{"compound": "NiSi", "space_group": "Pnma, orthorhombic", "system": "F at a vacancy trap on the Ni sublattice, F coordination: 2 Si, incl. E_f(V_Ni) vs. elemental Ni, F source: HF, H2 released", "method": "r2SCAN+rVV10 on rescaled r2SCAN geometries", "remark": "not checked against measurements", "solution energy (without zero-point energy) [eV]": 3.57, "solution energy (with zero-point energy from r2SCAN) [eV]": 3.51}
{"compound": "α-cristobalite SiO2(101) surface with 4.9 single silanols/nm²", "system": "etch step (*O)Si(OH)3 + H2O(g) → *OH + Si(OH)4(g) (H2O breaking the last Si-O back bond, with a neighbouring group of the surface as the proton's relay; once the site has reacted with 2 H2O), simulation cell of 1.63 nm²", "method": "r2SCAN+rVV10", "remark": "charges from the smooth valence density", "Bader charge of the reacting Si atom at the transition state [e]": 3.22}
{"compound": "gas-phase dissociation LaCl3(NCMe) → LaCl3 + MeCN", "system": "NCMe: acetonitrile", "method": "PBE0-D3(BJ)//ωB97X-D3(BJ)", "remark": "not checked against measurements", "bond dissociation energy at 0 K [eV]": 1.14}
{"compound": "hydrogenated amorphous silicon carbonitride (SiCN:H) with 39% H (modelled as Si36N22C28H54)", "system": "one HF molecule, at one cell's bottleneck, centred 2.02 Å from the nearest atom of the undisturbed glass, closest contact H to H 1.86 Å", "method": "r2SCAN+rVV10", "remark": "not checked against measurements; the glass is a bond-switching model; for the intact gas, which may also react with the glass; a lower path may be missing", "barrier to permeation (highest point of the easiest path through the glass, relative to the free gas) [eV]": -0.20, "barrier to diffusion (highest point of the easiest path through the glass, relative to the lowest site) [eV]": 0.54, "zero-point correction to the barrier to permeation [eV]": 0.04}
{"compound": "gas-phase DEA channel CF3CH2OH + e⁻ → CF3⁻ + CH2OH", "system": "parent molecule: 2,2,2-trifluoroethanol", "method": "PBE0-D3(BJ)//ωB97X-D3(BJ)", "remark": "not checked against measurements", "thermochemical threshold energy at 0 K [eV]": 2.39}
{"compound": "amorphous In-Ga-Zn oxide (In:Ga:Zn = 3:1:2)", "system": "O atom (bonded to 1 In and 3 Zn; 3.82 Å from the defect) at interstitial H (charge +1; as a hydroxyl; nearest metals Zn at 2.2 Å, Ga at 2.5 Å, In at 2.6 Å, In at 2.9 Å and In at 2.9 Å)", "method": "HSE06 on r2SCAN geometries", "remark": "such values missed their lab check; a learned potential made the glass", "quadrupole coupling C_Q of ¹⁷O [MHz]": 2.65}
{"compound": "gas-phase oxidative addition of HCl to CuCl to form CuHCl2", "method": "ωB97M-V//ωB97X-D3(BJ)", "remark": "this method missed its lab check on activation energies", "activation enthalpy at 298 K (from separated reactants, triplet path) [kJ/mol]": 251.6}
{"compound": "amorphous Al2O3 with 7.2 OH/nm²", "system": "reaction O-H* + MoO2Br2 → O-MoO2Br* + HBr at a full inhibitor layer of bis(dimethylamino)dimethylsilane (bound by SiMe2(NMe2)2 + H* → SiC4H12N* + C2H7N; 1.8 per nm²), 1.11 nm² surface unit cell, gas-phase pressure of 10 Pa", "method": "transition-state theory on r2SCAN+rVV10", "remark": "not checked against measurements; an unconfirmed saddle; one patch of a glass that a learned potential made; the slab has a lower form; with estimated vibrations", "Arrhenius activation energy of the reaction from the adsorbed state (400 °C) [eV]": 0.94, "log10 of the prefactor of the reaction from the adsorbed state in s⁻¹ (400 °C)": 13.2, "log10 of the rate constant of the reaction from the adsorbed state in s⁻¹ (400 °C)": 6.2, "log10 of the reaction probability per collision (400 °C)": -2.1}
{"compound": "formation of RhO* and hfac* from RhO(hfac)* on the Rh(111) substrate", "system": "hfac: hexafluoroacetylacetonate", "method": "rev-vdW-DF2", "remark": "this method puts whole depositions too far uphill", "reaction energy (each species adsorbed separately) [eV]": 0.58}
{"compound": "beta-Si3N4", "system": "Mg_Si–O_N center, most stable geometry for each charge state", "method": "r2SCAN", "remark": "not checked against measurements", "relaxation volume (charge -1, Fermi level at the valence band top) [Å³]": 7.5, "relaxation volume (charge -1, Fermi level at the conduction band bottom) [Å³]": 5.2, "slope of the formation energy with tensile biaxial strain in the (001) plane (charge -1, Fermi level at the valence band top) [meV/%]": -137, "slope of the formation energy with tensile strain under uniaxial stress along [100] (charge -1, Fermi level at the valence band top, minimum over orientations) [meV/%]": -84, "slope of the formation energy with tensile strain under uniaxial stress along [100] (charge -1, Fermi level at the valence band top, maximum over orientations) [meV/%]": 0}
{"compound": "V_O near the interface of HfO2/SiO2 on Si0.75Ge0.25(001) pseudomorphically strained to Si", "system": "1.2 Å into the amorphous SiO2 from interface 1, the upper (001) face of Si0.75Ge0.25 against SiO2, total charge 0, reaction: Si-Si + H2 → Si-H + H-Si", "method": "HSE06", "remark": "one path at one site in one model; not checked against measurements", "forward barrier [eV]": 2.07, "reverse barrier [eV]": 3.28, "reaction energy (final less initial state) [eV]": -1.21}
{"compound": "organosilicate glass (SiCOH) with CH3/Si = 2/3 (Si27C18O45H54 model)", "system": "reaction Si-CH3 + H2S → Si-SH + CH4 of one molecule with one Si-CH3 bond, attack on Si bonded to 3 O and 1 C, cleaving one 1.84 Å bond to C that carries 3 H and 1 Si, at 110°, 111° and 111° to that bond, site chosen for low product energy", "method": "PBE0-D3(BJ) on r2SCAN+rVV10 geometries", "remark": "barely checked against measurements; the glass is a bond-switching model; probably about 0.2 eV too low, to judge by coupled cluster on molecules", "transition-state energy (relative to the free gas and the empty glass) [eV]": 2.56, "activation barrier (from the molecule's lowest state beside the bond) [eV]": 2.96}
{"compound": "gaseous NbH⁻", "system": "quartet, anion of: niobium monohydride", "method": "ωB97X-D3(BJ)", "remark": "a ground state's spin is unsure", "zero-point energy [eV]": 0.090, "harmonic wavenumber [cm-1]": 1457}
{"compound": "wurtzite AlN", "space_group": "P6_3mc, hexagonal", "system": "V_N–H_i center, charge -1, spin 1/2, about C1 symmetry, nucleus: Al with 3 N at 1.90 to 1.92 Å, with the most spin", "method": "DD-PBE0 on HSE06 geometries", "remark": "the isotropic part lacks core polarization", "isotropic ²⁷Al hyperfine coupling a [MHz]": 255, "axial ²⁷Al hyperfine coupling b (A∥ = a + 2b) [MHz]": 17.5}
{"compound": "clean Si0.25Ge0.75(001)-2×1", "system": "band of the antisymmetric deformation of SiH3 bonded to Si (mixed with the scissor of SiH2 bonded to two Si; 3 modes per cell) at the reacting site after the step Si2H6(g) → Si2H5* + H* (at the two atoms of one dimer (bare Si and bare Si)), in-plane cell area of 2.5 nm²", "method": "r2SCAN+rVV10", "remark": "the product may have lower forms", "harmonic wavenumber of the band's lowest mode [cm-1]": 897, "harmonic wavenumber of the band's highest mode [cm-1]": 922}
{"compound": "amorphous InZnO_x (In/Zn = 1/2)", "system": "O atom (bonded to 3 In and 1 Zn; 2.74 Å from the defect) at an O vacancy (charge +2; the missing O was bonded to 3 In and 2 Zn; nearest metals Zn at 2.2 Å, In at 2.4 Å, In at 2.4 Å, Zn at 2.4 Å and In at 2.6 Å)", "method": "LAK on r2SCAN geometries", "remark": "such values missed their lab check; a learned potential made the glass", "quadrupole coupling C_Q of ¹⁷O [MHz]": 1.40}
{"compound": "isolated Ir adatom at an Ta-alloyed A-type step edge on Ir(111) (Ta in alternate edge sites)", "method": "RPBE", "remark": "the same calculation in r2SCAN+rVV10 missed its lab check on metal adatoms; the added element's arrangement is assumed", "adsorption energy at the step's foot, from the free atom (negative if bound) [eV]": -6.481}
{"compound": "single Rh atom on freestanding pristine monolayer 1T-PtSe2", "method": "HSE06+rVV10 on r2SCAN+rVV10 geometries", "remark": "not checked against measurements; may not be converged", "barrier to pass through the sheet from its deepest site [eV]": 1.54}
{"compound": "4H-SiC", "system": "B_C–B_C center, 4H polytype, charge -1, spin 1/2, on the quasi-cubic site of C and the quasi-cubic site of C, about Cs symmetry, nucleus: C with 4 Si at 1.84 to 1.89 Å, 3.1 Å from the atom with the most spin", "method": "r2SCAN on HSE06 geometries", "remark": "in a test radical the isotropic part was over 25% off the all-electron value", "isotropic ¹³C hyperfine coupling a [MHz]": 3.01, "axial ¹³C hyperfine coupling b (A∥ = a + 2b) [MHz]": 2.10}
{"compound": "InGaZnO4 in the amorphous state", "system": "O atom (bonded to 1 Ga and 2 Zn; 2.83 Å from the defect) at an O vacancy holding one H (charge +1; as H on metal; the missing O was bonded to 2 In, 1 Ga and 1 Zn; nearest metals In at 2.0 Å, Zn at 2.1 Å, Ga at 2.2 Å, In at 2.8 Å and Zn at 3.2 Å)", "method": "r2SCAN", "remark": "such values missed their lab check; a learned potential made the glass", "quadrupole coupling C_Q of ¹⁷O [MHz]": 5.73, "field-gradient asymmetry η": 0.18}
{"compound": "free pair of neutral oxygen and strontium atoms", "system": "lowest state found, E(AB) − E(A) − E(B)", "method": "scalar-relativistic r2SCAN", "remark": "not checked against measurements", "interaction energy (0.45 Å apart) [eV]": 868.1, "interaction energy (0.5 Å apart) [eV]": 646.5, "interaction energy (0.6 Å apart) [eV]": 376.7, "interaction energy (0.7 Å apart) [eV]": 221.1, "interaction energy (0.8 Å apart) [eV]": 127.9, "interaction energy (0.9 Å apart) [eV]": 73.43}
{"compound": "NiAl", "space_group": "Pm-3m, cubic", "system": "C at a vacancy trap on the Ni sublattice, C with 1 Ni and 4 Al neighbors", "method": "r2SCAN", "remark": "not checked against measurements", "binding energy of interstitial C to the vacancy (positive if they attract, without zero-point energy) [eV]": 0.45, "binding energy of interstitial C to the vacancy (positive if they attract, with zero-point energy) [eV]": 0.47}
{"compound": "α-BeO", "system": "As_O", "method": "DD-RSH-CAM", "remark": "this method missed its lab check on levels", "emission width at 300 K (hole capture at charge -1) [eV]": 0.88}
{"compound": "BAs", "space_group": "F-43m, cubic", "system": "extrinsic stacking fault (ESF) on (111)", "method": "r2SCAN", "expansion normal to the fault [Å]": 0.042, "step in an electron's potential energy across the fault (going towards the cation face) [eV]": -0.055}